Q: What does rev-vdW-DF2 give for CsRb₂KS₂ (space group P-4m2, No. 115) (+3.6% [100] uniaxial strain, lateral dimensions fixed)?
A: The calculated VBM–CBM gap is 1.73 eV.

Task: estimate the MS-B86bl result for TiMo₂Se₆ (space group P3m1, No. 156) (ε_biax = -1.5% in the (0001) plane).
Answer: calculated VBM–CBM gap 0.00 eV

Task: estimate the PBEsol result for Al7P2As3Sb2 (space group R3m) (+3% biaxial strain in the (10-10) plane).
Answer: calculated VBM–CBM gap 0.00 eV

Task: estimate the HSE06+D3 result for gamma′-GaSe (space group R-3m, No. 166) ((0001) in-plane biaxial strain of -4.5%, no out-of-plane cell relaxation).
Answer: calculated VBM–CBM gap 2.22 eV
Experiment gives unstrained GaSe (phase not stated) a band gap of 2.09 eV (298 K).

Q: What does HSE06 give for Cs₂CaS₂ (space group Ibam, No. 72)?
A: The calculated VBM–CBM gap is 3.49 eV.

Task: estimate the HSE06 result for AuNi₃ (space group Pm-3m, No. 221) (in the AuCu₃ lattice).
Answer: calculated VBM–CBM gap 0.00 eV

Task: estimate the HSEsol result for Nb₁₀SnPb (space group C2/m, No. 12) (uniaxial strain ε = -2.25% along [100]).
Answer: calculated VBM–CBM gap 0.00 eV

Q: What does HSE06 give for Cd₅S₂Se₂Te (space group I-4m2, No. 119)?
A: The calculated VBM–CBM gap is 1.34 eV.

Q: What does TASK give for MgIn₂Se₄ (space group I-42m, No. 121) ((110) in-plane biaxial strain of +1.6%, no out-of-plane cell relaxation)?
A: The calculated VBM–CBM gap is 2.28 eV.

Q: What does HSE06 give for Au₃Cu₂In (space group P-6m2, No. 187)?
A: The calculated VBM–CBM gap is 0.00 eV.

Task: estimate the LAK result for Zr₂Ag₂GaAl (space group P-6m2, No. 187).
Answer: calculated VBM–CBM gap 0.00 eV

Task: estimate the v2-sregTM result for WCuSe2 (space group P63mc).
Answer: calculated VBM–CBM gap 0.00 eV

Q: What does vdW-DF-cx give for BaLaTe₂ (space group R-3m, No. 166) (ε_biax = +2% in the (0001) plane)?
A: The calculated VBM–CBM gap is 0.00 eV.

Task: estimate the HISS+SOC result for Ta₃Nb₄ (space group I4/mmm, No. 139).
Answer: calculated VBM–CBM gap 0.00 eV

Task: estimate the DSH result for HfZrS₃Se (space group Pm, No. 6) (uniaxial strain ε = -2% along [001]).
Answer: calculated VBM–CBM gap 1.59 eV

Task: estimate the HSE06 result for SrAuIn₂Ge (space group I4mm, No. 107) (uniaxial strain ε = +0.5% along [110]).
Answer: calculated VBM–CBM gap 0.00 eV